Computed values

| crystal | space group | system | theory | remark | result | measured |
|---|---|---|---|---|---|---|
| PbSSeSn | R3m, No. 160 | biaxially strained by +2.4% in the (0001) plane | DFT (PBEsol) | - | volume per atom 26.5 Å3/atom | - |
| CGaNb2 MAX phase | - | - | PET-OMat-S (machine-learned potential) | - | heat of formation -0.55 eV per atom | - |
| CdHfN2 | R-3m, No. 166 | - | RPA@r2SCAN | - | heat of formation -0.88 eV per atom | - |
| CuMgPtSn | F-43m, No. 216 | - | DFT (PBEsol) | - | heat of formation -0.40 eV per atom | - |
| AgBr2Li3 | I4/mmm, No. 139 | - | DFT (r2SCAN) | - | conduction-band effective mass 0.09 mₑ | - |
| C2Ge7Si3 | P3m1 | - | DFT (r2SCAN) | - | D(E) averaged from about 0.4 eV below to about 0.4 eV above EF 0.110 states/eV per atom | - |
| AuNSr2 | R3m, No. 160 | - | mTASK | - | conduction-band effective mass 0.28 mₑ | - |
| Mn3Si | Fm-3m | - | DFT (PBEsol) | doubtful | heat of formation -0.38 eV per atom | formation enthalpy -136.8 kJ/mol |